Simulation summary

According to HSE06+D3(BJ), VNbTa2S8 [Pmm2] (remark: doubtful: the cell isn't fully relaxed) has a net magnetization of 0.31 μB/atom. At the r2SCAN+rVV10 level, chromium diselenide (CrSe2) [Cmcm] shows an atomic volume of 19.2 Å^3/atom.